FePtCo2Mn8 (No. 6) / LDA (remark: doubtful: it includes the strain energy of another functional's geometry) / energy of mixing from FeCoMn4 and PtCoMn4 in the P21/m structure: 2.352 meV/atom